DFT results

| compound | space group | method | remark | result |
|---|---|---|---|---|
| Mo3VS8 | Imm2 | PBE+D3(BJ) | - | lattice constant a 3.146 Å; length of lattice vector b 23.72 Å; length of lattice vector c 5.456 Å; density 4.855 g/cm^3; average nearest-neighbour interatomic distance 2.374 Å; minimum first-shell coordination distance d_min of S 2.338 Å |
| SnSrTi2O6 | Amm2 | TPSS | doubtful: it includes the strain energy of another functional's geometry | E_f -2.8 eV per atom |
| BaSrTi2Se6 | P4/mmm | MACE-MPA-0 (machine-learned potential) | - | volume 26 Å3/atom |
| Ta2Nb4S15 | Cm | PBEsol | - | calculated energy band gap 0.3 eV |
| CoPt2NiGe4 | Pm | SevenNet-l3i5 (machine-learned potential) | - | volume 15 Å3/atom |
| Ca2ZnO3 | P-6m2 | PBE0@PBE | - | calculated energy band gap 3.7 eV |
| LiCu4PAs2 | P4/mmm | revTPSS | - | average DOS within approximately ±0.2 eV of the Fermi level 0.511 states/eV per atom |
| ZrTiCu2 | P4mm | EAM (force field) | - | elastic constant C44 75.58 GPa |